DFT results

1. electron-attachment-induced dissociation of gaseous IBr into I⁻ and a neutral bromine atom: r2SCAN-D4//ωB97X-D3(BJ) (remark: not checked against measurements) minimum energy thermochemically required for the reaction at 0 K -1.22 eV
2. CH<sub>3</sub>CN adsorbed on the (010) surface of NiSi with mixed Ni/Si termination (lattice parameters b < a < c): RPBE//rev-vdW-DF2 (remark: the same calculation in rev-vdW-DF2 missed its lab check) adsorbate binding energy (negative = attractive) -0.99 eV, formation energy (gas-phase references: CH<sub>4</sub>, NH<sub>3</sub>, H<sub>2</sub>) 2.49 eV
3. vacancy-compensated Be-doped Pca2₁ Hf<sub>0.5</sub>Zr<sub>0.5</sub>O<sub>2</sub>, Be on 3.12% of cation sites and vacancies on 1.56% of O sites, (111) film, -2% biaxial strain, Zr<sub>16</sub>Hf<sub>15</sub>BeO<sub>63</sub> SQS cell, single domain, axis 1 = long axis, axis 3 ∥ P (fluorite reference): PBEsol (remark: not checked against measurements) stiffness tensor element c<sub>44</sub> 84 GPa, stiffness tensor element c<sub>55</sub> 86 GPa, stiffness tensor element c<sub>66</sub> 119 GPa
4. ionization of neutral Fe(OH)<sub>2</sub>(H<sub>2</sub>O)<sub>4</sub> in water yielding the Fe(OH)<sub>3</sub>(H<sub>2</sub>O)⁻ anion, H⁺ and 2 H<sub>2</sub>O: ωB97M-V/SMD//B3LYP-D4 with 12 explicit outer waters (remark: this method missed its lab check; the method's mean absolute error on like measurements is 1.6 log units) pK_a at 25 °C 14.5, standard reaction free energy ΔG° at 25 °C 82.9 kJ mol⁻¹
5. isolated neutral F–Zr diatomic system, Φ = V/V<sub>C</sub>, with V<sub>C</sub> the bare-nucleus Coulomb repulsion, lowest electronic state found: scalar-relativistic r2SCAN (remark: not checked against measurements) screening function at an interatomic distance of 0.15 Å 0.341, screening function at an interatomic distance of 0.2 Å 0.267, screening function at an interatomic distance of 0.25 Å 0.210, screening function at an interatomic distance of 0.3 Å 0.165, screening function at an interatomic distance of 0.35 Å 0.131, screening function at an interatomic distance of 0.4 Å 0.106
6. near-interfacial V_O in an amorphous Al<sub>2</sub>O<sub>3</sub>/InGaZn<sub>4</sub>O<sub>7</sub> bilayer, both layers amorphous, site with 2 Al and 1 Zn neighbors in amorphous Al<sub>2</sub>O<sub>3</sub>, 0.7 Å away from interface 1: HISS (remark: one site in one model; a metastable level in HSE06; includes a wider rearrangement of the stack; the same calculation in HSE06 missed its lab check) E(+1/0) − E<sub>V</sub>, with E<sub>V</sub> of amorphous InGaZn<sub>4</sub>O<sub>7</sub> 3.10 eV
7. polar o-Hf<sub>0.5</sub>Zr<sub>0.5</sub>O<sub>2</sub> co-doped with cation-site Gd (3.12%) and anion-site F (1.56%), fully relaxed, one Zr<sub>16</sub>Hf<sub>15</sub>GdO<sub>63</sub>F special quasirandom structure (SQS), single-domain, x_1 along the long axis and x_3 along P, with P referenced to fluorite: PBEsol (remark: not checked against measurements) stiffness tensor element c<sub>11</sub> 370 GPa, stiffness tensor element c<sub>22</sub> 381 GPa, stiffness tensor element c<sub>33</sub> 370 GPa, stiffness tensor element c<sub>23</sub> 128 GPa, stiffness tensor element c<sub>13</sub> 115 GPa, stiffness tensor element c<sub>12</sub> 148 GPa
8. reaction C<sub>2</sub>H<sub>5</sub>* + O* → C<sub>2</sub>H<sub>4</sub>* + OH* on the Cu(111) surface: harmonic transition-state theory on rev-vdW-DF2 (remark: this method missed its lab check on barriers) log10 of the forward rate constant in s⁻¹ at 200 °C, per site at unit coverages 7.7, log10 of the forward rate constant in s⁻¹ at 300 °C, per site at unit coverages 8.6, log10 of the forward rate constant in s⁻¹ at 400 °C, per site at unit coverages 9.3, 300 °C reverse rate constant per site at unit coverages, log10(k/s⁻¹) 4.1
9. gaseous In(OH)3⁻, doublet, anion of: trihydroxoindium: ωB97X-D3(BJ) ZPE correction 1.012 eV, lowest harmonic wavenumber ν̃_min 108 cm⁻¹, maximum harmonic vibrational wavenumber 3864 cm⁻¹
10. reaction Ru(CH2CHCHCH2)(PhEt)(g) + 8 H2O(g) → Ru(s) + PhEt(g) + 4 CO2(g) + 11 H2(g), PhEt: ethylbenzene: optB88-vdW//rev-vdW-DF2 (remark: this method missed its lab check, putting depositions too far uphill) ΔE<sub>elec</sub> of reaction 1.88 eV, free energy change of the reaction at 200 °C, 1 bar of each gas -3.78 eV, free energy change of the reaction at 300 °C, 1 bar of each gas -4.56 eV, free energy change of the reaction at 400 °C, 1 bar of each gas -5.36 eV
11. AlMe3 adsorbed on α-quartz SiO2(10-10) with 7.6 vicinal silanols per nm², molecularly adsorbed at 0.76 per nm²: r2SCAN+rVV10 Bader charge on the adsorbate (net, positive for electron loss) 0.06 e, VL shift upon adsorption 0.22 eV
12. amorphous In-Zn-O with In:Zn = 1:5, O atom (bonded to 1 In and 3 Zn; 3.26 Å from the defect) at interstitial H (charge +1; as a hydroxyl; nearest metals Zn at 2.4 Å, Zn at 2.5 Å, Zn at 2.5 Å, Zn at 2.6 Å and Zn at 2.7 Å): LAK on r2SCAN geometries (remark: such values missed their lab check; a learned potential made the glass; includes a lasting rearrangement of the glass; the sign means little, as η is near 1) ¹⁷O C_Q 2.33 MHz